Task: estimate the ωB97M-V//r2SCAN+rVV10 result for methylsilane adsorbed on methylated amorphous SiO2 with 2.8 Si-CH3/nm² and 1.4 OH/nm² (model of SiOCH) (1.45 nm² cell) (remark: not checked against measurements; one patch of a glass that a learned potential made; the slab may have a lower form).
Answer: molecular adsorption energy (negative if bound) -0.44 eV